{"formula": "MgTiAuZn", "sg": "F-43m", "xc": "r²SCAN", "bulk modulus B [GPa]": 112}